When the elementary step Ta(CH3)3Cl2(ads) + Al(ads) → Ta(CH3)3Cl(ads) + AlCl(ads) on the Al-terminated (110) surface of Al3Ta is calculated with RPBE//rev-vdW-DF2 (remark: this method puts whole depositions too far uphill; an adsorbed state has a lower form, perhaps behind a barrier), the reaction energy E_rxn, non-interacting separate adsorbates is -0.78 eV.
We ran optB88-vdW//rev-vdW-DF2 on Al(CH3)3Cl* + Ti(CH3)Cl2* -> Ti(CH3)2Cl2* + Al(CH3)2Cl* on γ-TiAl(110) with Al termination (remark: this method puts whole depositions too far uphill) and found that its reaction energy E_rxn, non-interacting separate adsorbates is -0.76 eV.
We ran r2SCAN+rVV10//rev-vdW-DF2 on CH3CH2C(O)CCHCHCH* + O* → CH3CH2C(O)CCHCHC* + OH* on Co(0001) (remark: not checked against measurements; its magnetic state may differ from rev-vdW-DF2's) and found that its reaction energy E_rxn, non-interacting separate adsorbates is 0.08 eV.
When *SiBr4 → *SiBr3 + *Br on TaSi2(10-12) (Si-terminated) is calculated with optB88-vdW//rev-vdW-DF2 (remark: not checked against measurements), the reaction energy E_rxn, non-interacting separate adsorbates is -1.27 eV.